Simulation summary

According to r2SCAN+rVV10, ScNa3Br6 (#12) has a net moment of 0.00 μB per atom. According to r2SCAN meta-GGA, V4BaK2N8 (#99) has a net moment of 0.00 μB per atom. At the r2SCAN meta-GGA level, SnAuMgLi (#216) shows a net moment of 0.00 μB per atom. According to r2SCAN meta-GGA, Ir5Sc2GeB2 (#127) has a net moment of 0.00 μB per atom. At the r2SCAN meta-GGA level, Pd5Ca (#65) shows a net moment of 0.00 μB per atom. At the r2SCAN meta-GGA level, Zn2P2O7 (#14) shows a net moment of 0.00 μB per atom. At the r2SCAN meta-GGA level, AlZr2Si (#38) shows a net moment of 0.00 μB per atom. According to r2SCAN meta-GGA, NiTbC2 (#38) (remark: 4f moments left out) has a net moment of 0.00 μB per atom. At the r2SCAN+rVV10 level, BeCaGe (#129) shows a net moment of 0.00 μB per atom. At the r2SCAN meta-GGA level, PdP2 (#205) shows a net moment of 0.00 μB per atom. According to r2SCAN+rVV10, ThTe2 (P-62m) has a net moment of 0.00 μB per atom. At the r2SCAN meta-GGA level, CaLuPd2 (P4/mmm) shows a net moment of 0.00 μB per atom. According to r2SCAN+rVV10, SiOS (#19) has a net moment of 0.00 μB per atom. According to r2SCAN meta-GGA, BaBr2O3 (#36) has a net moment of 0.00 μB per atom. At the r2SCAN meta-GGA level, Ir3SmB2 (#191) (remark: 4f moments left out) shows a net moment of 0.00 μB per atom. At the r2SCAN meta-GGA level, W7B2 (#65) shows a net moment of 0.00 μB per atom.